DFT results

| formula | symmetry | case | method | remark | result |
|---|---|---|---|---|---|
| CoCp2 adsorbed on bare Ti(0001) | - | coverage 0.84 per nm², intact | r2SCAN+rVV10 | this method missed its lab check; partly dissociated, with a bond stretched by over 18%; may include a change of the slab's magnetic state; the slab's magnetism is unchecked; the slab's magnetism is probably much exaggerated | adsorption energy, defined as E(adsorbate/surface) − E(surface) − E(free adsorbate) -5.12 eV |
| p(2×2) asymmetric-dimer reconstruction of clean Si(100) | - | O atom (bonded to C; O-C 1.15 Å; one of 2 alike) of intact adsorbed Co(CO)3(NO), at a coverage of 0.85/nm² | HSE06 ΔSCF on r2SCAN+rVV10 geometries | its lab check passed, but had no case like this; less sure, as electrons probably drifted into a level that the hole pulls down | E_B(O 1s) (adsorbate-free surface E_vac = 0, calibrated to one experimental line) 538.04 eV |
| wurtzite ZnO | P63mc | Mg on Zn's site next to a vacancy of Zn, charge 0, spin 1, about C1 symmetry, nucleus: O with 3 Zn at 2.01 Å, with the most spin | DD-PBE0 on HSE06 geometries | - | ¹⁷O A_iso -26.1 MHz; b(¹⁷O) in A∥ = a + 2b -61.3 MHz; ¹⁷O nuclear quadrupole coupling e²Qq/h -12.8 MHz; spin density integrated over the atom's Voronoi cell 0.833 electrons |
| 3C-SiC | - | carbon–silicon divacancy (V(C)–V(Si)), 3C polytype, charge 0, spin 1, about C3v symmetry, nucleus: Si with 4 C at 1.88 to 1.89 Å, 4.65 Å from the atom with the most spin, mean of 3 alike | hybrid DFT (HSE06) | the isotropic part lacks core polarization | ²⁹Si principal hyperfine coupling constant (smallest in magnitude) -1.15 MHz; middle principal silicon-29 HFC value by magnitude -1.20 MHz; silicon-29 hyperfine interaction along the principal axis of strongest coupling -2.14 MHz |
| OH-terminated amorphous SiO₂ (4.1 OH nm⁻²) | - | SiHCl3 adsorbed, slab cell with a surface area of 1.45 nm² | r2SCAN+rVV10 | one patch of a glass that a learned potential made; the slab has a lower form | closest Cl···H contact, Cl of the molecule to H of the surface 2.56 Å; Bader charge of the adsorbate 0.02 e |
| amorphous indium-zinc oxide (1:1 In:Zn) | - | O atom (neighbours Zn at 1.91 Å (which has 4 O), Zn at 1.93 Å (3 O), In at 2.19 Å (5 O), In at 2.41 Å (6 O); 3.43 Å from the defect) at an O vacancy (charge +2; the missing O was bonded to 2 In and 1 Zn; nearest metals In at 2.0 Å, In at 2.1 Å, Zn at 2.8 Å, Zn at 3.3 Å and Zn at 3.5 Å), convolved with a 1 eV broadening function, energies calibrated on the observed peak of ZnO | r2SCAN with a full core hole | such values missed their lab check; a learned potential made the glass | O K-edge onset energy (σ = 0.25 Mb) 531.65 eV; intensity-weighted mean energy of the O K-edge absorption (528–548 eV) 538.35 eV; O K-edge XANES peak energy (peak 1 of 3) 533.8 eV; energy of the 2nd of 3 maxima in the oxygen K-edge X-ray absorption spectrum 539.3 eV; energy position of peak 3 of 3 in the O K-edge absorption spectrum 544.0 eV |
| Co on W's site in free-standing monolayer 2H-WSe2 | - | - | r2SCAN+rVV10 | such values missed their lab check | trap level E_t − E_v (+/0) 0.19 eV; trap depth E_c − E_t (+/0) 1.52 eV; Fermi-level position of the +1/0 charge-state transition, with the vacuum level as zero -5.16 eV; trap level E_t − E_v (0/−) 1.10 eV; trap depth E_c − E_t (0/−) 0.61 eV; Fermi-level position of the 0/-1 charge-state transition, with the vacuum level as zero -4.25 eV |
| wurtzite GaN | - | Cr substitutional on Ga (Cr(Ga)), charge 0, spin 3/2, about C1 symmetry, nucleus: Ga with 4 N at 1.95 to 1.96 Å, 3.2 Å from the atom with the most spin, mean of 2 alike | hybrid DFT (HSE06) | the isotropic part lacks core polarization | smallest-magnitude principal value of the ⁶⁹Ga hyperfine tensor 21.1 MHz; ⁶⁹Ga A-tensor eigenvalue of intermediate magnitude 21.4 MHz; ⁶⁹Ga A-tensor eigenvalue of largest magnitude 25.2 MHz |
| fifth transition state in the aqueous cleavage of the Si-N bond of Si(NH2)F2-NH2 (a cluster model of silicon nitride) by acid hydrolysis with H3O⁺ | - | 3 further explicit waters, etchant at 1 mol/L, associative path; at this point: Si-N breaks and H transfer | ωB97M-V/SMD//B3LYP-D4 | - | Si-N WBO (bond to leaving group) 0.08; intrinsic atomic orbital partial charge on the central silicon atom 1.96 e; IAO-derived partial atomic charge on the N being displaced -0.85 e |
| CH3CHCH2 adsorbed on Al/Co-terminated CoAl(110) | - | - | rev-vdW-DF2 | - | nearest-neighbour C_ads–Co_surf distance 2.04 Å; nearest-neighbour C_ads–Al_surf distance 2.31 Å; nearest-neighbour H_ads–Co_surf distance 1.74 Å; length of the longest C-H bond within the adsorbed species 1.17 Å; longest C-C bond length in the adsorbate 1.51 Å |
| the first transition state in the aqueous cleavage of the Si-O bond of Si(NH2)3-OSiH3 (a cluster model of silicon oxynitride) by HF with H3O⁺ | - | 3 further explicit waters, etchant at 1 mol/L, its parts already together, associative path; at this point: Si-F forms and 2 H transfers | B3LYP-D4/C-PCM | - | Si-O bond distance (bond to the leaving group) 1.629 Å; imaginary frequency magnitude 152 cm-1; forming Si–F bond distance 2.357 Å; bond angle between the attacking and departing groups 83 deg |
| In-Ga-Zn oxide (amorphous, 1:2:1 metal atomic ratio) | - | O atom (of a hydroxyl; neighbours Zn at 1.94 Å (which has 4 O), Ga at 1.96 Å (5 O), Zn at 2.23 Å (5 O); H at 0.978 Å; 0.98 Å from the defect) at interstitial H (charge +1; as a hydroxyl; nearest metals Ga at 2.3 Å, Zn at 2.4 Å, Ga at 2.5 Å, Zn at 2.7 Å and Ga at 2.9 Å) | HSE06 ΔSCF on r2SCAN geometries | a learned potential made the glass; without the cell's charged background, about 0.2 eV higher per unit of positive charge | oxygen 1s core-level binding energy minus its mean value in the film without defects 1.95 eV |
| CsCl-type PdBe | - | - | r2SCAN with spin–orbit coupling | not checked against measurements; the lattice has imaginary phonons at 295 K in one or more functionals | ballistic conductance per unit area across the (001) plane 0.922 ×10¹⁵ S/m²; ballistic conductance per unit area across the (110) plane 0.919 ×10¹⁵ S/m²; ballistic conductance per unit area across the (111) plane 0.955 ×10¹⁵ S/m²; ⟨G/A⟩ in the ballistic limit, averaged over all plane normals 0.934 ×10¹⁵ S/m² |
| OH-terminated amorphous Al₂O₃ (7.2 OH nm⁻²) | - | dicarbonyl(methylcyclopentadienyl)(nitrosyl)molybdenum adsorbed on a full inhibitor layer of aniline (bound by aniline + OH* → C6H6N* + H2O; 4.5 per nm²), A = 1.11 nm², P = 10 Pa | transition-state theory on r2SCAN+rVV10 | not checked against measurements; one patch of a glass that a learned potential made; the slab has a lower form; with estimated vibrations | log10 of the equilibrium fractional coverage of the molecular (non-dissociated) precursor state at 250 °C, ignoring its reactions -9.1 |
| w-GaN:Sc with Sc at 16.7% of cation sites | - | (0001) film, in-plane biaxial strain -3%, a single quasi-random Ga₄₀Sc₈N₄₈ configuration | r2SCAN+rVV10 | not checked against measurements | open-circuit longitudinal sound velocity along the c axis 8.13 km/s |
| amorphous InGaZnO₄ with a low mass density of 4.75 g cm⁻³ | - | O atom (bonded to 1 In, 1 Ga and 1 Zn; 3.49 Å from the defect) at interstitial H (charge +1; as a hydroxyl; nearest metals Ga at 2.4 Å, Ga at 2.6 Å, Zn at 2.7 Å, Zn at 2.9 Å and In at 3.2 Å) | LAK on r2SCAN geometries | such values missed their lab check; a learned potential made the glass | ¹⁷O quadrupole coupling constant (C_Q) 3.90 MHz |
| the aqueous equilibrium [SiO2(OH)2]²⁻ + H4SiO4 ⇌ [SiO(H2SiO4)(OH)2]²⁻ + H2O | - | ligand, in any protonation state: silicate | PBE0-D3(BJ)/SMD//B3LYP-D4 with 12 explicit outer waters | not checked against measurements, and ωB97M-V/SMD's mean absolute error on binding constants is 1.8 log units | base-10 logarithm of the equilibrium constant at 25 °C 2.1 |
| atomic C adsorbed on Ru(10-15) precovered with 14.8 O per nm² | - | 1.35 nm² cell | rev-vdW-DF2 | the surface itself rearranges; the layer rearranges into a higher form than its reference, and a lower one may exist; the search may have missed a lower arrangement of the layer | net charge of the adsorbed species by Bader analysis -0.69 e; work function shift upon adsorption -0.33 eV; highest unscaled harmonic adsorbate frequency ω_max 619 cm-1 |
| bixbyite In₂O₃ | - | interstitial Pd atom (Pdᵢ), at the chemical-potential limit giving the lowest formation energy, Δμ(Pd) = 0 eV (elemental reference) | r2SCAN with HSE06 band edges | a lower state may be missing; an unsure finite-size correction; not checked against measurements | ΔE_f(q = +4) with the Fermi energy at the VBM -2.34 eV; ΔE_f(q = +3) with the Fermi energy at the VBM -1.66 eV |
| In-Ga-Zn oxide (amorphous, 3:1:1 metal atomic ratio) | - | In atom (bonded to 6 O; to 5 O without the defect; 2.70 Å from the defect) at interstitial H (charge -1; as H on metal; nearest metals Zn at 1.6 Å, Zn at 1.7 Å, In at 2.6 Å, In at 2.7 Å and In at 3.5 Å) | HSE06 on r2SCAN geometries | such values missed their lab check, which had only other elements; a learned potential made the glass; usually not the lowest form at this charge; includes a lasting rearrangement of the glass | C_Q(¹¹⁵In) -280 MHz |
| rhombohedral YOF | R-3m | P on F's site | DD-RSH-CAM | - | nearest-neighbor P-O distance (charge state +6) 1.51 Å; off-centre displacement of the P atom at charge +6 1.78 Å; nearest-neighbor P-O distance (charge state +4) 1.57 Å; off-centre displacement of the P atom at charge +4 0.47 Å; nearest-neighbor P-O distance (charge state +2) 1.65 Å; off-centre displacement of the P atom at charge +2 0.43 Å |
| isolated system of one neutral thallium atom and one neutral lead atom | - | energetically lowest electronic state obtained | scalar-relativistic r2SCAN | - | highest occupied molecular orbital energy at a separation of 1.6 Å -4.92 eV; highest occupied molecular orbital energy at a separation of 1.8 Å -4.62 eV; highest occupied molecular orbital energy at a separation of 2 Å -4.38 eV; highest occupied molecular orbital energy at a separation of 2.2 Å -4.17 eV; highest occupied molecular orbital energy at a separation of 2.4 Å -4.38 eV; highest occupied molecular orbital energy at a separation of 2.6 Å -4.53 eV |
| Ce-doped antipolar orthorhombic Pbca ZrO₂ with 6.25% of the cation sites occupied by Ce | - | coherent with the (001) plane of the polar phase at 0% biaxial strain, in its own most stable orientation, one SQS supercell (Zr₃₀Ce₂O₆₄) | DFT (LDA) | not checked against measurements | shortest pseudocubic lattice parameter 5.020 Å; intermediate pseudocubic lattice constant 5.043 Å; longest pseudocubic lattice constant 5.229 Å |
| the gas-phase ion-pair formation e⁻ + TeO(OH)2 → Te(OH)2⁺ + O⁻ + e⁻ | - | - | ωB97M-V//ωB97X-D3(BJ) | not checked against measurements | thermodynamic threshold (T = 0 K) 10.92 eV |
| formation of CH₃COOH and SiH(OSiH₃)₃ from CH₃C(O)OOH and SiH(SiH₃)(OSiH₃)₂ in aqueous solution | - | pure water as a continuum only, non-dissociated solutes at 1 mol/L | ωB97M-V/C-PCM//B3LYP-D4 | checked against only a few measurements | Gibbs free energy of reaction at 25 °C -555.2 kJ/mol |
| outward diffusion of H at the ferromagnetic Ni(111) surface | - | 2.1 H/nm², subsurface (≤ 2.15 Å deep) → surface, most stable site of each, w/o tunneling | RPBE + harmonic transition-state theory on rescaled rev-vdW-DF2 geometries and vibrations | - | log₁₀[k(200 °C)/s⁻¹] 11.4; log₁₀[k(300 °C)/s⁻¹] 11.7; log₁₀[k(400 °C)/s⁻¹] 11.9 |
| amorphous In-Ga-Zn oxide (In:Ga:Zn = 1:1:2) | - | O atom (bonded to 1 In, 1 Ga and 1 Zn at 1.89 to 2.08 Å), defect-free, quenched sample 5 | DFT (r2SCAN) | such values missed their lab check; a learned potential made the glass; the sign means little, as η is near 1 | ¹⁷O quadrupole coupling constant (C_Q) 4.22 MHz; quadrupolar asymmetry 0.95 |
| gas-phase dissociative ionization e⁻ + Cu(acac)(NH3) → Cu(NH3) + acac⁺ (rearranged) + 2 e⁻ | - | acac: acetylacetonato | PBE0-D3(BJ)//ωB97X-D3(BJ) | not checked against measurements | thermodynamic threshold (T = 0 K) 12.28 eV |
| antipolar o-ZrO₂ (011) film (Pbca, freestanding, 8 cation layers thick) | - | hkl relative to a 10.1 Å × 5.3 Å × 5.1 Å cell, unpassivated | r2SCAN+rVV10 | not checked against measurements; the k-mesh can miss a band edge | VBM depth below the mean vacuum level of the two faces 6.64 eV; electron affinity averaged over both surfaces 2.49 eV; calculated band gap E_g (counting any surface states) 4.15 eV |
| anatase-phase SnO₂ | - | I41/amd, stress-free, parent anatase axes with a ≤ b | r2SCAN+rVV10 | - | unit-cell edge length a 3.995 Å; b-axis lattice constant 3.995 Å; lattice parameter c 10.173 Å; volume per formula unit 40.58 Å3 |
| gas-phase dissociative electron attachment e⁻ + Zn(OH)(acac) → Zn(acac) + OH⁻ | - | acac: acetylacetonato | B2GP-PLYP-D3(BJ)//ωB97X-D3(BJ) | not checked against measurements | thermodynamic threshold (T = 0 K) 2.45 eV |
| transition state for the gas-phase addition reaction MoO₂I₂ + HCHO → Mo(HCOO)(OH)I₂ | - | reaction step 2 of 2 on the singlet potential energy surface | ωB97X-D3(BJ) | - | distance between the H and C atoms whose bond is broken in the reaction 1.47 Å; Mayer bond order (MBO) of the H–C bond cleaved during the reaction 0.48; distance between the H and O atoms that become bonded in the reaction 1.32 Å; bond order (Mayer) of the H–O bond formed on going from reactants to products 0.44; distance between the C and O atoms that become bonded in the reaction 1.33 Å; bond order (Mayer) of the C–O bond formed on going from reactants to products 1.05 |